compound	space group	method	total magnetic moment per atom [μB per atom]
Cu3NbTe2S2	Cmm2	r²SCAN	0.0